Calculated properties

SiGe5N8 (space group Pm), -1.5% uniaxial strain along [010], other dimensions held by DFT (LDA) -> conduction-band effective mass 0.34 m_0
trigonal TiSiC$_2$ (space group P3m1) by AM05 -> conduction-band effective mass 0.46 m_0
trigonal AuYTe$_2$ (space group P3m1) by revPBE (remark: doubtful: the gap is so narrow that the bands may be inverted) -> conduction-band effective mass 0.04 m_0
orthorhombic BaPbZr$_2$O$_6$ (space group Amm2), at 3 GPa by DFT (PBEsol) -> conduction-band effective mass 0.61 m_0
Mg5S4Se (space group Imm2) by DFT (r2SCAN) -> conduction-band effective mass 0.26 m_0
Cd3Ga2SnO8 (space group Cm), +1% biaxial strain in the (100) plane by PBE+D3(BJ) -> conduction-band effective mass 0.12 m_0
PbSi5C4Ge2 (space group R3) by DFT (r2SCAN) -> conduction-band effective mass 0.55 m_0
rhombohedral SrSnF$_4$ (space group R-3m) by DFT (PBEsol) -> conduction-band effective mass 0.61 m_0
tetragonal ScAlO$_3$ (space group P4/mbm) by PW91 -> conduction-band effective mass 0.81 m_0
tetragonal Al$_2$AsSb (space group P-4m2) by DFT (PBE) -> conduction-band effective mass 0.13 m_0
monoclinic GeO$_2$ (space group Cc), +0.75% biaxial strain in the (001) plane by DFT (LDA) -> conduction-band effective mass 0.52 m_0
tetragonal KNbO$_3$ by DFT (LDA) (remark: doubtful) -> conduction-band effective mass 0.40 m_0